DFT results

compound, symmetry, system, functional, solution energy of P [eV], dissolution energy of phosphorus at saturation [eV], change in supercell volume due to one P atom [Å3], change in heat of solution ΔH_sol on going from the elemental reference to saturation [eV]
TaGe2, P6222, dilute P solute, r²SCAN, -0.26, 1.13, -2.7, 1.39